DFT results

compound, case, method, remark, result
unsupported 4-cation-layer Hf0.5Zr0.5O2 (001) slab cleaved from the tetragonal P42/nmc phase, "top and bottom each with 2 replacement(s) of one O by 2 F per 26 Å² cell, alternating atomic layers of Hf and Zr, (hkl) in the 3.6 × 3.6 × 5.2 Å setting", r2SCAN+rVV10, "not checked against measurements; the film left that phase as it relaxed, and what it became depends on the search", "mean bond length in cation layer 1 (counted from the surface, mean of both faces) 2.146 Å; mean bond length in cation layer 2 (counted from the surface, mean of both faces) 2.146 Å"
a free-standing (112) film of 8 cation layers cut from tetragonal (P42/nmc) HfO2, "indexed on a 3.6 × 3.6 × 5.2 Å cell, with 5 H2O taken up on each face per 36 Å² cell", r2SCAN+rVV10, "not checked against measurements; the film left that phase as it relaxed, and what it became depends on the search", "mean bond length in cation layer 1 (counted from the surface, mean of both faces) 2.124 Å; mean bond length in cation layer 2 (counted from the surface, mean of both faces) 2.120 Å; mean bond length in cation layer 3 (counted from the surface, mean of both faces) 2.128 Å; mean bond length in cation layer 4 (counted from the surface, mean of both faces) 2.127 Å"
unsupported 8-cation-layer ZrO2 (112) slab cleaved from the tetragonal P42/nmc phase, "NH3 adsorbed on both surfaces at 3 per 37 Å² each, indexed to lattice parameters 3.6, 3.6 and 5.2 Å", r2SCAN+rVV10, not checked against measurements; it may have no barrier to the lower form; only metastable, "mean bond length in cation layer 1 (counted from the surface, mean of both faces) 2.140 Å; mean bond length in cation layer 2 (counted from the surface, mean of both faces) 2.154 Å; mean bond length in cation layer 3 (counted from the surface, mean of both faces) 2.165 Å; mean bond length in cation layer 4 (counted from the surface, mean of both faces) 2.153 Å"